[SOGGA] Ca2IrH5 (No. 107): theoretical band gap = 0.7 eV